DFT results

aqueous conversion of [RuO2(OH)(H2O)2]⁺ (trigonal bipyramidal, singlet) to [RuO2(OH)(H2O)2]⁺ (trigonal bipyramidal, triplet) by r2SCAN-D4/SMD//B3LYP-D4 with no outer waters (remark: not checked against measurements; a closed shell was kept, though an open one is lower) → change in standard Gibbs free energy at 25 °C 1.0 kJ mol⁻¹
aqueous conversion of [SrCl(OH)(H2O)5] (distorted pentagonal bipyramidal, singlet) to [SrCl(OH)(H2O)4] (octahedral, singlet), mass-balanced with liquid-phase water by ωB97M-V/SMD//B3LYP-D4 with no outer waters (remark: not checked against measurements) → change in standard Gibbs free energy at 25 °C -4.8 kJ mol⁻¹
aqueous conversion of [Ga(NH3)2(OH)(H2O)3]²⁺ (octahedral, singlet) to [Ga(NH3)2(OH)(H2O)]²⁺ (tetrahedral, singlet), mass-balanced with liquid-phase water by ωB97M-V/SMD//B3LYP-D4 with no outer waters (remark: not checked against measurements) → change in standard Gibbs free energy at 25 °C 15.8 kJ mol⁻¹
aqueous conversion of [MoO3F2(H2O)]²⁻ (distorted octahedral, singlet) to [MoO3F2]²⁻ (trigonal bipyramidal, singlet), mass-balanced with liquid-phase water by r2SCAN-D4/SMD//B3LYP-D4 with no outer waters (remark: not checked against measurements) → change in standard Gibbs free energy at 25 °C -7.5 kJ mol⁻¹
aqueous conversion of [Pd(C6H4N3)(H2O)3]⁺ (square planar, singlet, ligand bound by 1 ring N) to [Pd(C6H5N3)(OH)(H2O)2]⁺ (square planar, singlet, ligand bound by 1 ring N, protonated at ring N), balanced by liquid water; ligand, in any protonation state: benzotriazole by ωB97M-V/SMD//B3LYP-D4 with 12 explicit outer waters and a learned potential's vibrations (remark: not checked against measurements; unsure by about 10 kJ/mol) → change in standard Gibbs free energy at 25 °C 0.0 kJ mol⁻¹
aqueous conversion of [Sn(C2H3O2)(OH)3(H2O)2] (distorted octahedral, singlet, ligand bound by 1 carboxyl O) to [Sn(C2H4O2)(OH)4] (trigonal bipyramidal, singlet, ligand bound by 1 carboxyl O, protonated at carboxyl O), balanced by liquid water; ligand, in any protonation state: acetate by PBE0-D3(BJ)/SMD//B3LYP-D4 with no outer waters (remark: not checked against measurements) → change in standard Gibbs free energy at 25 °C 9.0 kJ mol⁻¹
aqueous conversion of [Ru(HO2)2(OH)2(H2O)2] (octahedral, triplet, ligand bound by 2 O, protonated at O ×2) to [Ru(HO2)2(OH)2(H2O)2] (octahedral, singlet, ligand bound by 2 O, protonated at O ×2), ligand, in any protonation state: peroxide by ωB97M-V/SMD//B3LYP-D4 with 12 explicit outer waters and a learned potential's vibrations (remark: not checked against measurements; unsure by about 10 kJ/mol) → change in standard Gibbs free energy at 25 °C 15.0 kJ mol⁻¹
aqueous conversion of [Ce(C2H5NO2)(OH)(H2O)5]³⁺ (distorted dodecahedral, singlet, ligand bound by 2 carboxyl O, protonated at amine N) to [Ce(C2H5NO2)(OH)(H2O)6]³⁺ (tricapped trigonal prismatic, singlet, ligand bound by 2 carboxyl O, protonated at amine N), balanced by liquid water; ligand, in any protonation state: glycinate by ωB97M-V/SMD//B3LYP-D4 with no outer waters (remark: not checked against measurements) → change in standard Gibbs free energy at 25 °C 2.0 kJ mol⁻¹
aqueous conversion of [Ti(H3SiO4)(OH)5]²⁻ (octahedral, singlet, ligand bound by 1 O, protonated at O ×3) to [TiO(H2SiO4)(OH)2]²⁻ (tetrahedral, singlet, ligand bound by 1 O, protonated at O ×2), balanced by liquid water; ligand, in any protonation state: silicate by LC-ωPBE-D3(BJ)/SMD//B3LYP-D4 with no outer waters (remark: not checked against measurements) → change in standard Gibbs free energy at 25 °C -22.1 kJ mol⁻¹
aqueous conversion of [CeF(OH)(H2O)6]²⁺ (square antiprismatic, singlet) to [CeF(OH)(H2O)7]²⁺ (tricapped trigonal prismatic, singlet), mass-balanced with liquid-phase water by r2SCAN-D4/SMD//B3LYP-D4 with no outer waters (remark: not checked against measurements) → change in standard Gibbs free energy at 25 °C 11.7 kJ mol⁻¹
aqueous conversion of [Cu(H2NSO3)(H2O)3] (roughly tetrahedral, singlet, ligand bound by 1 amide N) to [Cu(H2NSO3)(H2O)2] (T-shaped, singlet, ligand bound by 1 amide N), balanced by liquid water; ligand, in any protonation state: sulfamate by r2SCAN-D4/SMD//B3LYP-D4 with no outer waters (remark: not checked against measurements) → change in standard Gibbs free energy at 25 °C -3.2 kJ mol⁻¹
reaction [NbOCl(OH)2(H2O)2] (distorted octahedral, S = 0) → [NbOCl(OH)2(H2O)] (trigonal bipyramidal, S = 0) in water, mass-balanced with liquid-phase water by r2SCAN-D4/SMD//B3LYP-D4 with no outer waters (remark: not checked against measurements) → change in standard Gibbs free energy at 25 °C 19.3 kJ mol⁻¹
aqueous conversion of [Zn(CHN4)(H2O)5]⁺ (octahedral, singlet, ligand bound by 1 ring N) to [Zn(CHN4)(H2O)4]⁺ (trigonal bipyramidal, singlet, ligand bound by 1 ring N), balanced by liquid water; ligand, in any protonation state: tetrazolate by LC-ωPBE-D3(BJ)/SMD//B3LYP-D4 with no outer waters (remark: not checked against measurements) → change in standard Gibbs free energy at 25 °C -2.1 kJ mol⁻¹
aqueous conversion of [Ga(C4H3O6)(H2O)3] (octahedral, singlet, ligand bound by 1 alcohol O and 2 carboxyl O, protonated at alcohol O) to [Ga(C4H4O6)(OH)(H2O)2] (octahedral, singlet, ligand bound by 1 alcohol OH and 2 carboxyl O, protonated at alcohol O and coordinated alcohol O), balanced by liquid water; ligand, in any protonation state: L-tartrate by PBE0-D3(BJ)/SMD//B3LYP-D4 with no outer waters (remark: not checked against measurements) → change in standard Gibbs free energy at 25 °C 7.6 kJ mol⁻¹
the aqueous conversion of [Ga(C6H4O2)(OH)(H2O)3] (octahedral, singlet, ligand bound by 2 phenolic O) to [Ga(C6H5O2)(OH)2(H2O)] (tetrahedral, singlet, ligand bound by 1 phenolic O, protonated at phenolic O), balanced by liquid water; ligand, in any protonation state: catecholate by PBE0-D3(BJ)/SMD//B3LYP-D4 with no outer waters (remark: not checked against measurements) → change in standard Gibbs free energy at 25 °C 12.7 kJ mol⁻¹
reaction [TiCl3(OH)(H2O)2] (distorted octahedral, S = 0) → [TiCl3(OH)(H2O)] (trigonal bipyramidal, S = 0) in water, mass-balanced with liquid-phase water by r2SCAN-D4/SMD//B3LYP-D4 with no outer waters (remark: not checked against measurements) → change in standard Gibbs free energy at 25 °C 20.8 kJ mol⁻¹
aqueous conversion of [GaCl5]²⁻ (trigonal bipyramidal, singlet) to [GaCl5(H2O)]²⁻ (octahedral, singlet), mass-balanced with liquid-phase water by PBE0-D3(BJ)/SMD//B3LYP-D4 with no outer waters (remark: not checked against measurements) → change in standard Gibbs free energy at 25 °C 28.6 kJ mol⁻¹
aqueous conversion of [NbO(C6H4O2)(OH)2(H2O)]⁻ (distorted octahedral, singlet, ligand bound by 2 phenolic O) to [NbO(C6H4O2)(OH)2]⁻ (square pyramidal, singlet, ligand bound by 2 phenolic O), balanced by liquid water; ligand, in any protonation state: catecholate by PBE0-D3(BJ)/SMD//B3LYP-D4 with no outer waters (remark: not checked against measurements) → change in standard Gibbs free energy at 25 °C -4.7 kJ mol⁻¹
aqueous conversion of [VOF(OH)2] (tetrahedral, singlet) to [VO2F(H2O)3] (octahedral, singlet), mass-balanced with liquid-phase water by r2SCAN-D4/SMD//B3LYP-D4 with no outer waters (remark: not checked against measurements) → change in standard Gibbs free energy at 25 °C 28.3 kJ mol⁻¹
aqueous conversion of [Ce(C2H6O7P2)(H2O)7]²⁺ (tricapped trigonal prismatic, singlet, ligand bound by 2 phosphoryl O, protonated at alcohol O and phosphoryl O ×2) to [Ce(C2H7O7P2)(OH)(H2O)5]²⁺ (square antiprismatic, singlet, ligand bound by 2 phosphoryl O, protonated at alcohol O and phosphoryl O ×3), balanced by liquid water; ligand, in any protonation state: 1-hydroxyethane-1,1-diphosphonate by LC-ωPBE-D3(BJ)/SMD//B3LYP-D4 with no outer waters (remark: not checked against measurements) → change in standard Gibbs free energy at 25 °C -4.0 kJ mol⁻¹
aqueous conversion of [Ga(C4H4O5)(H2O)3]⁺ (octahedral, singlet, ligand bound by 1 alcohol OH and 2 carboxyl O, protonated at coordinated alcohol O) to [Ga(C4H4O5)(H2O)4]⁺ (octahedral, singlet, ligand bound by 1 alcohol O and 1 carboxyl O, protonated at carboxyl O), balanced by liquid water; ligand, in any protonation state: L-malate by LC-ωPBE-D3(BJ)/SMD//B3LYP-D4 with no outer waters (remark: not checked against measurements) → change in standard Gibbs free energy at 25 °C 7.9 kJ mol⁻¹
aqueous conversion of [Al(C6H6NO6)(H2O)2] (octahedral, singlet, ligand bound by 1 amine N and 3 carboxyl O) to [Al(C6H6NO6)(H2O)] (trigonal bipyramidal, singlet, ligand bound by 1 amine N and 3 carboxyl O), balanced by liquid water; ligand, in any protonation state: nitrilotriacetate by LC-ωPBE-D3(BJ)/SMD//B3LYP-D4 with no outer waters (remark: not checked against measurements) → change in standard Gibbs free energy at 25 °C 15.8 kJ mol⁻¹
aqueous conversion of [Cd(C6H4O2)(H2O)3] (distorted square pyramidal, singlet, ligand bound by 2 phenolic O) to [Cd(C6H5O2)(OH)(H2O)3] (trigonal bipyramidal, singlet, ligand bound by 1 phenolic O, protonated at phenolic O), balanced by liquid water; ligand, in any protonation state: catecholate by PBE0-D3(BJ)/SMD//B3LYP-D4 with no outer waters (remark: not checked against measurements) → change in standard Gibbs free energy at 25 °C 22.0 kJ mol⁻¹
the aqueous conversion of [Ga(C3H2O4)(H2O)4]⁺ (octahedral, singlet, ligand bound by 2 carboxyl O) to [Ga(C3H3O4)(OH)(H2O)4]⁺ (octahedral, singlet, ligand bound by 1 carboxyl O, protonated at carboxyl O), balanced by liquid water; ligand, in any protonation state: malonate by PBE0-D3(BJ)/SMD//B3LYP-D4 with no outer waters (remark: not checked against measurements) → change in standard Gibbs free energy at 25 °C 15.2 kJ mol⁻¹